Calculated properties

[mBJ] beta-cobalt pyroarsenate (C2/m), pressure: 15 GPa: largest spin moment on one atom = 2.806 μB
[r2SCAN+rVV10] Mn1 O2 Se2 Sr2 Zn1 (Cm): largest spin moment on one atom = 3.884 μB
[HSE06+D3(BJ)] Br6 H1 Os1 (C2/m), pressure: 2 GPa: largest spin moment on one atom = 1.945 μB
[r2SCAN+rVV10] Cr1 F6 Y1 (R-3), -4.5% biaxial strain parallel to (0001), zero out-of-plane strain: largest spin moment on one atom = 2.548 μB, energy relative to the unstrained cell = -11.24 meV/atom, mean in-plane stress, positive in tension = 0.955 GPa